Computed values

formula; space group; system; theory; remark; formation energy relative to that of interstitial N next to a vacancy of Al, vacancy on the 2e Al site whose nearest neighbor is Au at 2.61 Å [eV]
AlAu; #11; N at a vacancy of Au near Au on Al's site, replacing one 2e Al atom whose nearest neighbor is Au at 2.61 Å, cell with β = 92°; RPBE; "not checked against measurements; may depend on the cell's size"; -0.98